Computed values

[DFT-r2SCAN] AlVO(PO4) in C2/c, (111) surface (remark: may be polar): surface energy = 1.40 J/m²
[DFT-r2SCAN] rhombohedral TlV4S8 in R3m, rhombohedral, (0001)-oriented surface, alternate slab termination: surface energy = 0.11 J/m²
[DFT-r2SCAN] orthorhombic WMo2Ni3Pd3 in Pmmn, orthorhombic, (112)-oriented surface, NSP calculation: surface energy = 2.29 J/m²
[DFT-r2SCAN] AgIn7Ge7O24(SO4) in P1, (012) surface (remark: perhaps lowered by a distortion): surface energy = 1.09 J/m²
[r2SCAN+rVV10] monoclinic Cs8TlPb8Br23 in Cm, monoclinic, (12-1)-oriented surface: surface energy = 0.26 J/m²
[DFT-r2SCAN] Fe3Pt5Si in P4/mmm, (115) surface: surface energy = 1.77 J/m²
[DFT-r2SCAN] orthorhombic Ga3Al4Sb7 in Imm2, orthorhombic, (110)-oriented surface: surface energy = 0.70 J/m²
[DFT-r2SCAN] hexagonal Co5Ge in P-62m, hexagonal, (11-20)-oriented surface: surface energy = 1.83 J/m²
[DFT-r2SCAN] Ca5Au2Tl4 in Pbam, (120) surface: surface energy = 0.78 J/m²
[DFT-r2SCAN] CaGeO3 perovskite in Pnma, orthorhombic, (011)-oriented surface: surface energy = 1.23 J/m²
[DFT-r2SCAN] orthorhombic TaCo4Ga3 in Pmmn, orthorhombic, (010)-oriented surface: surface energy = 1.98 J/m²
[DFT-r2SCAN] NaCu3Zr2O6 in P63/mcm, (0001) surface: surface energy = 1.07 J/m²
[DFT-r2SCAN] cubic YB6 in Pm-3m, cubic, (100)-oriented surface: surface energy = 2.11 J/m²
[DFT-r2SCAN] Rh2HfGa in I4/mmm, (100) surface: surface energy = 2.15 J/m²
[r2SCAN+rVV10] orthorhombic Ba3SnO in Imma, orthorhombic, (101)-oriented surface: surface energy = 0.77 J/m²
[DFT-r2SCAN] Cr2V4N7 in P-6m2, (10-13) surface: surface energy = 2.61 J/m²
[DFT-r2SCAN] Fe2VAl in Fm-3m, (111) surface, no spin (remark: may be polar): surface energy = 3.91 J/m²
[DFT-r2SCAN] K4SnO in F-43m, (111) surface: surface energy = 0.17 J/m²
[DFT-r2SCAN] tetragonal Hf2TiSi2 in P4/mbm, tetragonal, (210)-oriented surface: surface energy = 2.37 J/m²
[DFT-r2SCAN] Ni5Pt3 in P4/mmm, (110) surface: surface energy = 2.18 J/m²
[DFT-PBEsol] tetragonal SrLa2BeN3 in P4/mmm, tetragonal, (110)-oriented surface: surface energy = 0.58 J/m²
[DFT-r2SCAN] tetragonal TiWFe4BeSi in I41md, tetragonal, (112)-oriented surface, NSP calculation (remark: may be polar): surface energy = 3.67 J/m²
[DFT-r2SCAN] monoclinic Cs8(NO2)(N3)7 in Pc, monoclinic, (111)-oriented surface: surface energy = 0.15 J/m²
[DFT-r2SCAN] rhombohedral NaLiTlMgSbSe4 in R3m, rhombohedral, (0001)-oriented surface (remark: may be polar): surface energy = 0.24 J/m²
[DFT-r2SCAN] CaNi2Si2 in I4/mmm, (103) surface, no spin: surface energy = 1.28 J/m²
[DFT-r2SCAN] cubic TbCu4Ag in F-43m, cubic, (210)-oriented surface: surface energy = 1.62 J/m²
[r2SCAN+D4] tetragonal BiCdO2I in P4mm, tetragonal, (100)-oriented surface (remark: perhaps lowered by a distortion): surface energy = 0.54 J/m²
[DFT-r2SCAN] La2Tm3Ru2 in C2/c, (110) surface: surface energy = 0.99 J/m²
[DFT-r2SCAN] ScHf7Au8In8 in F-43m, (111) surface: surface energy = 1.40 J/m²
[DFT-r2SCAN] cubic La5Y3O12 in I213, cubic, (110)-oriented surface: surface energy = 1.04 J/m²
[DFT-r2SCAN] MgB in R-3m, (10-10) surface: surface energy = 1.54 J/m²
[DFT-r2SCAN] cubic Th3Pd3Sb4 in I-43d, cubic, (100)-oriented surface (remark: may be polar): surface energy = 1.32 J/m²